Calculated properties

Calculations on Ba3Ag2Ga2 (space group C2/m) with r2SCAN yield a unscreened plasma energy of free electrons of 2.73 eV, a least unscreened plasma energy over polarisations of 2.06 eV, a lowest plasmon of 8.88 eV, a plasmonic quality −ε1/ε2 at 633 nm of 0.19, a sunlight absorbed by an opaque piece of 48 % and a daylight through a 10 nm film of 42 %. Calculations on Sc8P3Te3S (space group R-3m) with r2SCAN yield a unscreened plasma energy of free electrons of 2.35 eV, a least unscreened plasma energy over polarisations of 1.38 eV, a lowest plasmon of 17.11 eV, a sunlight absorbed by an opaque piece of 58 %, a daylight through a 10 nm film of 45 % and a width of hyperbolic range of 0.00 eV. With r2SCAN, we obtain for Pd5In2Al (space group Pbam) a unscreened plasma energy of free electrons of 4.07 eV, a least unscreened plasma energy over polarisations of 3.77 eV, a plasmonic quality −ε1/ε2 at 633 nm of 0.72, a sunlight absorbed by an opaque piece of 33 %, a daylight through a 10 nm film of 35 % and a width of hyperbolic range of 0.00 eV. With r2SCAN, we obtain for Sc4HfAl3 (space group P4/mmm) a unscreened plasma energy of free electrons of 3.18 eV, a least unscreened plasma energy over polarisations of 1.71 eV, a lowest plasmon of 14.60 eV, a plasmonic quality −ε1/ε2 at 633 nm of 0.13, a sunlight absorbed by an opaque piece of 43 % and a daylight through a 10 nm film of 24 %. With r2SCAN, we obtain for Au4ZnGa (space group Cmc2_1) a unscreened plasma energy of free electrons of 5.55 eV, a least unscreened plasma energy over polarisations of 5.20 eV, a plasmonic quality −ε1/ε2 at 633 nm of 0.96, a sunlight absorbed by an opaque piece of 25 %, a daylight through a 10 nm film of 22 % and a width of hyperbolic range of 0.00 eV. With r2SCAN, we obtain for ThTiPt4Al2 (space group R-3m) a unscreened plasma energy of free electrons of 2.32 eV, a least unscreened plasma energy over polarisations of 1.58 eV, a lowest plasmon of 14.17 eV, a plasmonic quality −ε1/ε2 at 633 nm of 0.07, a sunlight absorbed by an opaque piece of 41 % and a daylight through a 10 nm film of 23 %. Calculations on CsCl-type ErCd with r2SCAN yield a unscreened plasma energy of free electrons of 4.61 eV, a lowest plasmon of 12.57 eV, a plasmonic quality −ε1/ε2 at 633 nm of 0.01, a sunlight absorbed by an opaque piece of 47 %, a daylight through a 10 nm film of 30 % and a mean interband ε2 from 800 to 2500 nm of 14. With r2SCAN+rVV10, we obtain for MgSb3 (space group Pmm2) a unscreened plasma energy of free electrons of 4.56 eV, a least unscreened plasma energy over polarisations of 2.43 eV, a lowest plasmon of 14.97 eV, a sunlight absorbed by an opaque piece of 37 %, a daylight through a 10 nm film of 17 % and a width of hyperbolic range of 0.27 eV. With r2SCAN, we obtain for Zr6BiSb (space group Pm-3) a unscreened plasma energy of free electrons of 4.04 eV, a lowest plasmon of 17.20 eV, a plasmonic quality −ε1/ε2 at 633 nm of 0.11, a sunlight absorbed by an opaque piece of 40 %, a daylight through a 10 nm film of 25 % and a mean interband ε2 from 800 to 2500 nm of 37. Calculations on Sr8In (space group I4/mmm) with r2SCAN yield a unscreened plasma energy of free electrons of 2.29 eV, a lowest plasmon of 8.30 eV, a plasmonic quality −ε1/ε2 at 633 nm of 0.87, a sunlight absorbed by an opaque piece of 38 %, a daylight through a 10 nm film of 51 % and a width of hyperbolic range of 0.00 eV. With r2SCAN, we obtain for CuAl (space group Cm) a unscreened plasma energy of free electrons of 5.35 eV, a least unscreened plasma energy over polarisations of 4.89 eV, a lowest plasmon of 16.48 eV, a plasmonic quality −ε1/ε2 at 633 nm of 0.27, a sunlight absorbed by an opaque piece of 31 % and a daylight through a 10 nm film of 10 %. Calculations on V2RuB2 (space group P4/mbm) with r2SCAN yield a unscreened plasma energy of free electrons of 3.99 eV, a sunlight absorbed by an opaque piece of 40 %, a daylight through a 10 nm film of 17 %, a width of hyperbolic range of 0.00 eV and a mean interband ε2 from 800 to 2500 nm of 47. With r2SCAN, we obtain for LaRhSn3 (space group P2/m) a unscreened plasma energy of free electrons of 3.67 eV, a least unscreened plasma energy over polarisations of 2.70 eV, a lowest plasmon of 12.91 eV, a sunlight absorbed by an opaque piece of 50 %, a daylight through a 10 nm film of 29 % and a width of hyperbolic range of 0.00 eV. With r2SCAN, we obtain for Ca2Cu2In (space group Immm) a unscreened plasma energy of free electrons of 4.29 eV, a least unscreened plasma energy over polarisations of 3.02 eV, a lowest plasmon of 11.13 eV, a plasmonic quality −ε1/ε2 at 633 nm of 1.4, a sunlight absorbed by an opaque piece of 29 % and a daylight through a 10 nm film of 44 %. Calculations on Sr2CuZn4Si3 (space group P-4m2) with r2SCAN yield a unscreened plasma energy of free electrons of 4.22 eV, a least unscreened plasma energy over polarisations of 2.91 eV, a lowest plasmon of 13.37 eV, a sunlight absorbed by an opaque piece of 48 %, a daylight through a 10 nm film of 23 % and a width of hyperbolic range of 0.06 eV. Calculations on Sc3Cu4Zn2 (space group C2/m) with r2SCAN yield a unscreened plasma energy of free electrons of 3.79 eV, a least unscreened plasma energy over polarisations of 2.91 eV, a lowest plasmon of 12.97 eV, a plasmonic quality −ε1/ε2 at 633 nm of 0.54, a sunlight absorbed by an opaque piece of 37 % and a daylight through a 10 nm film of 36 %. With r2SCAN, we obtain for Mn2CrGa (space group P4/mmm) a unscreened plasma energy of free electrons of 4.73 eV, a least unscreened plasma energy over polarisations of 4.10 eV, a lowest plasmon of 14.91 eV, a plasmonic quality −ε1/ε2 at 633 nm of 0.07, a sunlight absorbed by an opaque piece of 44 % and a daylight through a 10 nm film of 33 %. With r2SCAN, we obtain for PrTiGe (space group P4/nmm) a unscreened plasma energy of free electrons of 1.64 eV, a lowest plasmon of 14.80 eV, a sunlight absorbed by an opaque piece of 52 %, a daylight through a 10 nm film of 26 % and a mean interband ε2 from 800 to 2500 nm of 24. With r2SCAN, we obtain for Sr2Ni2Rh (space group Immm) a unscreened plasma energy of free electrons of 3.30 eV, a least unscreened plasma energy over polarisations of 1.38 eV, a lowest plasmon of 6.84 eV, a plasmonic quality −ε1/ε2 at 633 nm of 0.04, a sunlight absorbed by an opaque piece of 46 % and a daylight through a 10 nm film of 31 %. With r2SCAN, we obtain for Mg8AgAu2 (space group C2/m) a unscreened plasma energy of free electrons of 5.77 eV, a least unscreened plasma energy over polarisations of 4.89 eV, a lowest plasmon of 10.21 eV, a plasmonic quality −ε1/ε2 at 633 nm of 1.8, a sunlight absorbed by an opaque piece of 17 % and a daylight through a 10 nm film of 26 %. With r2SCAN, we obtain for BaNi3Ga2 (space group C2/m) a unscreened plasma energy of free electrons of 3.50 eV, a least unscreened plasma energy over polarisations of 1.80 eV, a lowest plasmon of 11.28 eV, a plasmonic quality −ε1/ε2 at 633 nm of 0.33, a sunlight absorbed by an opaque piece of 41 % and a daylight through a 10 nm film of 34 %. Calculations on HfP2 (hafnium diphosphide) (space group Pnma) with r2SCAN yield a unscreened plasma energy of free electrons of 2.10 eV, a least unscreened plasma energy over polarisations of 1.49 eV, a lowest plasmon of 20.38 eV, a sunlight absorbed by an opaque piece of 51 %, a daylight through a 10 nm film of 24 % and a width of hyperbolic range of 0.00 eV. Calculations on Ba2In2Sb2P (space group P-1) with r2SCAN+rVV10 yield a unscreened plasma energy of free electrons of 3.88 eV, a least unscreened plasma energy over polarisations of 1.10 eV, a lowest plasmon of 11.36 eV, a sunlight absorbed by an opaque piece of 49 %, a daylight through a 10 nm film of 35 % and a width of hyperbolic range of 0.28 eV. Calculations on MgCuAu14 (space group P4/mmm) with r2SCAN yield a unscreened plasma energy of free electrons of 7.49 eV, a least unscreened plasma energy over polarisations of 7.36 eV, a plasmonic quality −ε1/ε2 at 633 nm of 3.0, a sunlight absorbed by an opaque piece of 21 %, a daylight through a 10 nm film of 55 % and a width of hyperbolic range of 0.00 eV.